Compound, Space group, Case, Theory, Result
CoI2O6, P21, -, HSE06, mean atomic volume 15 A^3/atom
MgRh2Si, P4/mmm, "In substituting for Mg, 1 in 8", r2SCAN+SOC, electronic density of states near the Fermi level (within about 0.4 eV) 0.293 states/eV per atom
wurtzite-stannite copper zinc silicon selenide, -, "Bi substituting for Si (BiSi), 1 in 4", SevenNet-l3i5 (machine-learned potential), substitutional energy 0.9 eV
CaHgI2, R-3m, "(11-20) surface, 11.0 Å film", r²SCAN, ionization energy 5.7 eV
AgRa2ReO6, Fm-3m, -, PBEsol, mean atomic volume 15 A^3/atom
W3Mo2S10, Cm, "sheet, 2 layers", PET-OMAD-S+D3(BJ) (machine-learned potential), cleavage energy 0.9 J m⁻²
MgHgI2, -, "(11-20) film, about 8 Å thick (on the ordered crystal's own axes)", rVV10, a 7.079 Å; lattice parameter b 11.51 Å; average nearest-neighbor distance ⟨dNN⟩ 2.919 Å; distance between the outermost atomic planes 7.445 Å
YCoC, P42/mmc, "O substituting for C (OC), 1 in 8", HSE06, electronic density of states near the Fermi level (within about 0.4 eV) 0.175 states/eV per atom; spin polarization near EF -12.60 %; maximum atom-resolved spin moment 1.917 μB